CHNH* → CH* + NH* on Si-terminated RhSi(011) (MnP-type, b < a < c) by RPBE//rev-vdW-DF2 (remark: not checked against measurements) → surface reaction energy ΔE, each adsorbate in its own cell 1.33 eV
scission of surface-bound CH3CH into surface-bound CH3 and CH on Rh(211) by rev-vdW-DF2 (remark: not checked against measurements) → surface reaction energy ΔE, each adsorbate in its own cell -0.39 eV